First-principles data

crystal	case	theory	remark	direct multiphonon hole capture cross-section at 300 K, charge state 0 [cm²]
silicon	complex formed by a vanadium interstitial and a substitutional Au dopant, M<sub>tot</sub> = 1 μ_B at q = +1, M<sub>tot</sub> = 2 μ_B at q = 0	DD-r²SCAN + one-dimensional multiphonon theory with HSE06 coupling	may be a broken-symmetry spin state; from an extrapolated curve; other routes probably dominate; such values missed their lab check badly, and real capture can be far faster	7.1e-18